Compound & Space group & System & Theory & Remark & Result & experiment \\
\hline
Ti₅MoN₆ & P6̄2m & - & DFT (r2SCAN) & - & density 5.952 g/cm³; mean distance to the nearest neighbour 2.146 Å; lattice constant a 4.981 Å; lattice constant c 5.445 Å; mean distance from the Ti site to its 6 nearest neighbours 2.147 Å & - \\
Ti₃CoRh₂ & P4/mmm & - & DFT (r2SCAN) & doubtful & density 7.901 g/cm³; mean distance to the nearest neighbour 2.630 Å; lattice constant a 2.975 Å; lattice constant c 9.697 Å; mean distance from the Co site to its 8 nearest neighbours 2.589 Å & - \\
CaMoN₂ & P6₃/mmc & - & DFT (r2SCAN) & - & density 6.067 g/cm³; mean distance to the nearest neighbour 2.199 Å; lattice constant a 3.020 Å; lattice constant c 11.37 Å; mean distance from the Ca site to its 6 nearest neighbours 2.362 Å & - \\
Cd3Sc3Sb3SeS2 & Cm & - & hybrid DFT (HSE06) & - & density 4.367 g/cm³; mean distance to the nearest neighbour 2.615 Å; lattice constant a 7.679 Å; lattice constant b 13.32 Å; lattice constant c 7.726 Å; β of the conventional cell 109.3 ° & - \\
CaCN₂ (calcium cyanamide) & R3̄m & - & DFT (r2SCAN) & - & density 2.284 g/cm³; mean distance to the nearest neighbour 1.539 Å; lattice constant a 3.689 Å; lattice constant c 14.83 Å; mean distance from Ca to its 6 nearest neighbours 2.465 Å & density = 2.292 g/cm³ (293 K), a = 3.68, c = 14.88 Å (F5_1 type) \\
CaCl₂ (calcium chloride) & P3̄m1 & - & r2SCAN+D3(BJ) & - & density 2.231 g/cm³; mean distance to the nearest neighbour 2.742 Å; lattice constant a 4.079 Å; mean distance from the Ca site to its 6 nearest neighbours 2.742 Å & CaCl2 (hydrophilite, Pnnm): density = 2.152 g/cm³ (given as specific gravity) \\
Sc₂HfVO & P4/mmm & - & DFT (r2SCAN) & not the ground state & density 6.563 g/cm³; mean distance to the nearest neighbour 2.360 Å; mean distance from the V site to its 12 nearest neighbours 3.109 Å & - \\
NbPd₂Zn₃ & P4mm & - & DFT (r2SCAN) & - & density 9.456 g/cm³; mean distance to the nearest neighbour 2.646 Å; lattice constant a 2.881 Å; lattice constant c 10.62 Å; mean distance from the Nb site to its 14 nearest neighbours 2.954 Å & - \\
W (tungsten) & Pm3̄n & - & DFT (r2SCAN) & - & density 18.85 g/cm³; mean distance to the nearest neighbour 2.604 Å; lattice constant a 5.060 Å; mean distance from the W site to its first shell of neighbours 2.915 Å & density = 19 g/cm³ (β-W (A15), X-ray density from lattice constant), a = 5.046 Å (β-W, 298 K) \\
NiWSe₄ & P2/c & - & DFT (r2SCAN) & - & density 8.036 g/cm³; mean distance to the nearest neighbour 2.422 Å; lattice constant a 5.432 Å; lattice constant b 6.978 Å; lattice constant c 6.091 Å; β of the conventional cell 91.53 ° & - \\
ordered CaTe₀.₂Se₀.₈ & Immm & - & DFT (r2SCAN) & - & density 3.902 g/cm³; mean distance to the nearest neighbour 2.970 Å; lattice constant a 4.253 Å; lattice constant b 6.044 Å; lattice constant c 21.32 Å; mean distance from the Ca site to its 6 nearest neighbours 3.016 Å & - \\
BeMn₃S₄ & Cm & - & DFT (PBEsol) & - & density 3.535 g/cm³; mean distance to the nearest neighbour 2.219 Å; lattice constant a 6.126 Å; lattice constant b 3.656 Å; lattice constant c 12.67 Å; β of the conventional cell 90.19 ° & - \\
Al2CO & I-42d & - & DFT (r2SCAN) & - & density 3.054 g/cm³; mean distance to the nearest neighbour 1.922 Å; lattice constant a 4.409 Å; lattice constant c 9.173 Å; mean distance from the O site to its 4 nearest neighbours 1.962 Å & Al2CO (wurtzite type, P63mc): density = 3.09 g/cm³ (X-ray density, x-ray diffraction) \\
ordered SnSe₀.₅Te₀.₅ & P4/nmm & - & DFT (r2SCAN) & - & density 6.163 g/cm³; mean distance to the nearest neighbour 3.002 Å; lattice constant a 4.395 Å; lattice constant c 12.39 Å; mean distance from the Sn site to its 6 nearest neighbours 3.105 Å & - \\
Al₃BN₄ & P4̄3m & under biaxial strain of -0.5% in the (110) plane & DFT (r2SCAN) & - & density 3.356 g/cm³; mean distance to the nearest neighbour 1.733 Å; shortest distance from B to its first shell of neighbours 1.649 Å; longest distance from B to its first shell of neighbours 1.658 Å; strain normal to the (110) plane 0.243 % & - \\
Ga3AlSbAs3 & Amm2 & - & DFT (r2SCAN) & - & density 4.985 g/cm³; mean distance to the nearest neighbour 2.478 Å; lattice constant a 4.092 Å; lattice constant b 8.190 Å; lattice constant c 11.58 Å; mean distance from the Sb site to its 4 nearest neighbours 2.587 Å & - \\